## cubic LaMn$_3$Fe$_4$O$_{12}$ (Im$\bar{3}$)
r2SCAN+U results
maximum local moment m$_{max}$: 3.95 μB
J$_s$: 0.00 T
magnetic energy difference ΔE = E$_{other}$ − E$_{FM}$ (lowest-energy other order): -130 meV per magnetic atom

## monoclinic Rb$_8$OsMo$_7$Sb$_8$O$_{48}$ (Cm)
HSEsol results
remark: the magnetic order is undecided
maximum local moment m$_{max}$: 0.72 μB
J$_s$: 0.02 T

## trigonal NaZr$_6$C$_2$ (P$\bar{3}$m1)
r2SCAN meta-GGA results
remark: the magnetic order is undecided
maximum local moment m$_{max}$: 0.13 μB
J$_s$: 0.03 T
modulus of the electron spin polarization P(E$_F$): 9 %

## Ba7NiBi2 (Cmc21)
r2SCAN+rVV10 results
maximum local moment m$_{max}$: 0.16 μB
J$_s$: 0.00 T
modulus of the electron spin polarization P(E$_F$): 0.00 %
magnetic energy difference ΔE = E$_{other}$ − E$_{FM}$ (lowest-energy other order): -68 meV per magnetic atom